Simulation summary

With HSE06 hybrid DFT, we obtain for La4YSc3Se8 (space group R-3m) a theoretical VBM–CBM gap of 0.00 eV.

With HSE06 hybrid DFT, we obtain for K2CdBr4 (space group P21) a theoretical VBM–CBM gap of 4.49 eV.

Calculations on Zn2In2Sn (space group P4/mbm) with r2SCAN meta-GGA yield a theoretical VBM–CBM gap of 0.00 eV.

With HSE06 hybrid DFT, we obtain for BiCu6Se6 (space group Pnma) a theoretical VBM–CBM gap of 0.00 eV.

With r2SCAN+rVV10, we obtain for C12H22N6O10 (space group P-1) a theoretical VBM–CBM gap of 2.88 eV.

Calculations on ordered CdTe0.75S0.25 (space group Pmn21) with HSE06 hybrid DFT yield a theoretical VBM–CBM gap of 1.64 eV.

With HSE06 hybrid DFT, we obtain for Hg3ZrS2Cl6 (space group P-3m1) a theoretical VBM–CBM gap of 3.93 eV.

Calculations on C6H5N2NaO6 (space group C2) with HSE06 hybrid DFT yield a theoretical VBM–CBM gap of 2.55 eV.

With HSE06 hybrid DFT, we obtain for ZrCoP (space group Pnma) a theoretical VBM–CBM gap of 0.00 eV.

With r2SCAN meta-GGA, we obtain for Sc3Ir (space group Cmcm) a theoretical VBM–CBM gap of 0.00 eV.

Calculations on LiMnF4 (space group P21/c) with HSE06 hybrid DFT yield a theoretical VBM–CBM gap of 3.73 eV.

With r2SCAN+U+rVV10, we obtain for KLiWBr6 (space group P-31c) a theoretical VBM–CBM gap of 1.24 eV.